Simulation summary

formula & case & theory & remark & isotropic HFCC of ⁶⁷Zn [MHz] & ⁶⁷Zn hyperfine principal value (smallest in magnitude) [MHz] & principal value of A(⁶⁷Zn) with the second-largest magnitude [MHz] & principal ⁶⁷Zn HFCC (largest in magnitude) [MHz] \\
\hline
amorphous Ga-Zn-O with Ga:Zn = 1:2 & Zn atom (neighbours O at 1.94, 1.99, 2.02 and 2.07 Å; nearest metal Ga at 3.00 Å; 3.81 Å from the defect) at interstitial H (charge 0; as H on metal; nearest metals Zn at 1.7 Å, Zn at 1.9 Å, Ga at 2.9 Å, Zn at 3.6 Å and Ga at 3.7 Å) & LAK on r2SCAN geometries & a learned potential made the glass; the structure isn't a minimum in HSE06; the isotropic part lacks core polarization; this form is never the stable one in HSE06 & -6.5 & -5.5 & -6.5 & -7.4 \\
amorphous oxide with a metal composition of In:Ga:Zn = 5:1:6 & Zn atom (neighbours O at 1.89, 2.04, 2.15, 2.19 and 2.47 Å; H at 1.78 Å; nearest metal Zn at 2.50 Å; 1.78 Å from the defect) at interstitial H (charge 0; as H on metal; nearest metals Zn at 1.8 Å, Zn at 1.8 Å, Zn at 1.8 Å, In at 2.9 Å and Zn at 3.3 Å) & r²SCAN & a learned potential made the glass; the structure isn't a minimum in HSE06; the isotropic part lacks core polarization; this form is never the stable one in HSE06 & -19.5 & -7.2 & -20.9 & -30.2 \\
a-InGaZnO$_4$ (cooling rate 270 K/ps) & Zn atom (neighbours O at 1.88, 1.90 and 1.92 Å; nearest metal Ga at 2.80 Å; 2.3 Å from the defect) at an O vacancy (charge +1; the missing O was bonded to 1 In and 3 Zn; nearest metals In at 1.6 Å, Zn at 1.9 Å, Zn at 2.3 Å, Zn at 2.4 Å and Ga at 3.6 Å) & LAK on r2SCAN geometries & not checked against measurements; a learned potential made the glass; the isotropic part lacks core polarization; this form is never the stable one in HSE06 & -14.3 & -11.2 & -14.8 & -16.8 \\
amorphous In-Ga-Zn oxide (In:Ga:Zn = 1:3:6) & Zn atom (neighbours O at 1.95, 1.99, 2.09, 2.13 and 2.43 Å; nearest metal Zn at 2.95 Å; 2.4 Å from the defect) at interstitial H (charge 0; as H on metal; nearest metals Zn at 1.8 Å, Zn at 2.4 Å, Ga at 2.7 Å, Ga at 2.8 Å and In at 3.3 Å) & LAK on r2SCAN geometries & a learned potential made the glass; the structure isn't a minimum in HSE06; the isotropic part lacks core polarization; this form is never the stable one in HSE06 & -13.0 & -11.8 & -13.1 & -14.0 \\